Q: What does HISS give for V_O with added H near the a-HfO$_2$/a-In$_2$O$_3$ interface (depth in a-HfO$_2$ = 2.0 Å, relative to interface 1) (remark: one site in one model; shallow levels aren't counted; the passivant doesn't stay bonded at the defect)?
A: The Fermi-level-independent charge state in the band gap of amorphous In$_2$O$_3$ is 3 e.